{"formula": "a-SiO2 (4.1 OH/nm²)", "case": "band of the Si-O stretch of OH bonded to Si (mixed with the bend of OH bonded to Si; motion of the slab's own bonds; the higher in wavenumber of 2 such; 2 modes per cell) at the reacting site after the step O-H* + Si(nPr)(OMe)3 → O-Si(OMe)3* + C3H8, cell covering 1.5 square nanometres", "xc": "r²SCAN+rVV10", "remark": "one small patch, and a learned potential made the glass; the product may have lower forms", "average length of the stretching bonds [Å]": 1.607, "Cartesian force constant of the bonded pair projected onto the bond axis [eV/Å²]": 29.5, "participation of the named motion in the band [%]": 57}